crystal  symmetry  case  theory  remark  surface energy [J/m2]
Pm3TlC  Pm-3m  (111) face  r2SCAN+rVV10  perhaps lowered by a distortion  1.32